compound & symmetry & case & functional & AMSET-calculated hole mobility μ$_{h}$ at 900 K [cm²/Vs] & μ$_{h}$ (AMSET, 900 K, second-best axis) [cm²/Vs] & polar optical phonon (POP) fraction of intrinsic hole scattering at 900 K [%] & intrinsic hole–polar-phonon scattering rate at 900 K [per ps] & hole drift mobility μ computed using AMSET at a carrier density of 10¹⁹ cm⁻³ and 900 K [cm²/Vs] & σ (p = 10¹⁹ cm⁻³, 900 K, AMSET) [S/cm] \\
\hline
orthorhombic In$_{2}$GeS & Pna2$_{1}$ & temperature: 900, bands: hse06, carriers: holes, doping: 19 & AMSET without the carriers' screening of phonons (r2SCAN's bands fitted to HSE06's, with spin-orbit coupling) & 3 & 3 & 93 & 222.1 & 2 & 4 \\